| compound | symmetry | method | density of states within about 0.4 eV of the Fermi level [states/eV per atom] |
|---|---|---|---|
| Cu$_3$GeS$_4$ | Pmn2$_1$ | DFT-LDA | 0.498 |